Calculations on Ru5GeSi2 in P2/m with MACE-MPA-0 (machine-learned potential) yield a shear modulus (VRH average) of 102.5 GPa, a VRH Young's modulus of 273.6 GPa, a νH of 0.335, a longitudinal sound speed in the polycrystalline material of 6.489 km s⁻¹, a S-wave velocity of the polycrystalline material of 3.236 km s⁻¹ and a Debye characteristic temperature from elastic data of 454.6 K.

Calculations on AgCu₅NiPt in Pmm2, No. 25 with EAM (force field) yield a shear modulus (VRH average) of 37.29 GPa, a VRH Young's modulus of 100.9 GPa, a νH of 0.352, a longitudinal sound speed in the polycrystalline material of 3.820 km s⁻¹, a S-wave velocity of the polycrystalline material of 1.824 km s⁻¹ and a Debye characteristic temperature from elastic data of 262.6 K.

With MACE-MPA-0 (machine-learned potential), we obtain for AlCuTi₂ in Pmmm, No. 47 a shear modulus (VRH average) of 48.46 GPa, a VRH Young's modulus of 127.6 GPa, a νH of 0.316, a longitudinal sound speed in the polycrystalline material of 5.961 km s⁻¹, a S-wave velocity of the polycrystalline material of 3.091 km s⁻¹ and a Debye characteristic temperature from elastic data of 415.4 K.

With PET-OMAD-S (machine-learned potential), we obtain for PbCdSSe in Pmm2 a shear modulus (VRH average) of 20.16 GPa, a VRH Young's modulus of 50.40 GPa, a νH of 0.250, a longitudinal sound speed in the polycrystalline material of 2.937 km s⁻¹, a S-wave velocity of the polycrystalline material of 1.696 km s⁻¹ and a Debye characteristic temperature from elastic data of 190.4 K.

Calculations on O₆PbSrTi₂ in Fm3̄m, No. 225 with MACE-MPA-0 (machine-learned potential) yield a shear modulus (VRH average) of 96.79 GPa, a VRH Young's modulus of 245.0 GPa, a c11 of 293.5 GPa, a c12 of 114.5 GPa, a c44 of 102.0 GPa and a νH of 0.266.

Calculations on InO₆Sc₃ in Cm, No. 8 with MACE-MPA-0 (machine-learned potential) yield a shear modulus (VRH average) of 51.76 GPa, a VRH Young's modulus of 138.6 GPa, a νH of 0.339, a longitudinal sound speed in the polycrystalline material of 6.849 km s⁻¹, a S-wave velocity of the polycrystalline material of 3.382 km s⁻¹ and a Debye characteristic temperature from elastic data of 484.7 K.

With Stillinger-Weber (force field), we obtain for Cd₂SSe in P4̄m2, No. 115 a shear modulus (VRH average) of 35.94 GPa, a VRH Young's modulus of 89.14 GPa, a c11 of 107.6 GPa, a c12 of 26.49 GPa, a c13 of 37.37 GPa and a c33 of 96.96 GPa.

Calculations on InS₂Sb in R3̄m, No. 166 with PET-OMAD-S (machine-learned potential) yield a shear modulus (VRH average) of 17.27 GPa, a VRH Young's modulus of 46.52 GPa, a c11 of 78.75 GPa, a c12 of 31.76 GPa, a c13 of 45.39 GPa and a c33 of 55.53 GPa.

Calculations on MgTe in Fm-3m (started as P3121) with LDA yield a shear modulus (VRH average) of 36.12 GPa and a VRH Young's modulus of 88.15 GPa.

With LDA, we obtain for AsILaNa in P4/mmm, No. 123 a shear modulus (VRH average) of 25.04 GPa, a VRH Young's modulus of 63.70 GPa, a c11 of 95.42 GPa, a c12 of 51.93 GPa, a c13 of 11.30 GPa and a c33 of 87.50 GPa.

Calculations on Ni₂Pd₂Pt₃ in R3m, No. 160 with MACE-MPA-0 (machine-learned potential) yield a shear modulus (VRH average) of 64.32 GPa, a VRH Young's modulus of 174.8 GPa, a c11 of 317.6 GPa, a c12 of 159.1 GPa, a c13 of 144.9 GPa and a c33 of 317.7 GPa.

With PET-MAD-S 1.6 (machine-learned potential), we obtain for Os4Li3Si3 in C2/m a shear modulus (VRH average) of 84.54 GPa, a VRH Young's modulus of 217.6 GPa, a νH of 0.287, a longitudinal sound speed in the polycrystalline material of 4.887 km s⁻¹, a S-wave velocity of the polycrystalline material of 2.671 km s⁻¹ and a Debye characteristic temperature from elastic data of 385.9 K.